DFT results

crystal, space group, system, method, result
antiperovskite Ti3AlN, -, -3% [110] uniaxial strain, RPBE, calculated band gap 0.00 eV
SiC (silicon carbide), Pmma, lattice fixed to that of GeC, DFT-PBEsol, D(E) averaged from about 0.2 eV below to about 0.2 eV above E_F 0.144 states/eV per atom